[r2SCAN+rVV10] clean Ru(0001) surface, reaction Ru(tmm)(CO)3 → C7H5O3Ru* + H* (by C-H scission; Ru(tmm)(CO)3 = tricarbonyl(trimethylenemethane)ruthenium) at a full inhibitor layer of acetone (bound by acetone → C3H5O* + ½ H2; 4.4 per nm²), cell footprint 1.57 nm² (remark: an unconfirmed saddle; the inhibitors move aside, over an unknown barrier): Bader charge of the reacting Ru atom at the transition state = 0.12 e, Bader charge of the reacting C atom at the transition state = -0.34 e, Bader charge of the reacting H atom at the transition state = -0.03 e